DFT results

A sheet of MoTe2 (-0.5% biaxial strain in its plane) was studied in DFT-LDA, where its strain-induced change in total energy equals 0.669 meV atom⁻¹ and its average in-plane stress σ<sub>2D</sub> (+ tensile, − compressive) equals -0.597 N/m.
Within SevenNet-l3i5 (machine-learned potential), double perovskite tricalcium tungstate (+0.8% biaxial strain parallel to (001)) is found to have a strain-induced change in total energy of 1.237 meV atom⁻¹ and an average in-plane stress (tensile positive) of 1.840 GPa.
Within PET-MAD-S 1.6 (machine-learned potential), CoAuSe<sub>4</sub> (space group No. 14) (+1% biaxial strain parallel to (001)) is found to have a strain-induced change in total energy of 1.770 meV atom⁻¹ and an average in-plane stress (tensile positive) of 1.433 GPa.
CoAu<sub>2</sub>Cu (space group No. 12) (shear strain of +6.75% between the [100] and [010] directions) was studied in EAM (force field), where its strain-induced change in total energy equals 6.464 meV atom⁻¹ and its shear stress τ equals 2.129 GPa.
Within MACE-MPA-0 (machine-learned potential), NbTi3O8 (space group C222) (-0.5% biaxial strain in the (001) plane) is found to have a strain-induced change in total energy of 0.354 meV atom⁻¹ and an average in-plane stress (tensile positive) of -0.925 GPa.
Within PET-OMAD-S (machine-learned potential), BaCaSb4 (space group Pm) (-3% biaxial strain in the (100) plane, other dimensions held) is found to have a strain-induced change in total energy of 15.99 meV atom⁻¹ and an average in-plane stress (tensile positive) of -2.940 GPa.
HfGe<sub>2</sub>Si<sub>3</sub>N<sub>8</sub> (space group No. 5) (-3% biaxial strain parallel to (001)) was studied in MACE-MPA-0 (machine-learned potential), where its strain-induced change in total energy equals 23.55 meV atom⁻¹ and its average in-plane stress (tensile positive) equals -11.97 GPa.
Sn2Ge2SSe3 (space group Pm) (-3% biaxial strain in the (001) plane, other dimensions held) was studied in r2SCAN+rVV10, where its strain-induced change in total energy equals 14.79 meV atom⁻¹ and its average in-plane stress (tensile positive) equals -3.297 GPa.